Calculated properties

According to r²SCAN, Sr2Cu3O5 (Cmmm, orthorhombic) has a magnetic moment of 0.00 μB/atom.
At the r2SCAN+rVV10 level, Rb2PuI6 (P-1, triclinic) shows a magnetic moment of 0.00 μB/atom.